Simulation summary

Q: What does PBE0-D3(BJ)//ωB97X-D3(BJ) give for the gas-phase reaction Si(CH3)3(N(CH3)2) + Si(OH)(CH3)(OSiH3)2 → Si(CH3)(OSiH3)2(OSi(CH3)3) + HN(CH3)2 (second reactant: a molecular model of a silanol beside a methyl; surface modeled: a low-k organosilicate) (remark: not checked against measurements)?
A: The ΔH_rxn at 298 K is -75.3 kJ mol⁻¹.

Task: estimate the ωB97M-V//ωB97X-D3(BJ) result for the gas-phase ion-pair formation e⁻ + W(CO)(NH3) → W(NH3)⁻ (as loosely held pieces) + CO⁺ + e⁻ (remark: not checked against measurements; unsure, as CCSD(T) disagrees).
Answer: thermodynamic energy threshold E_thr at 0 K 15.55 eV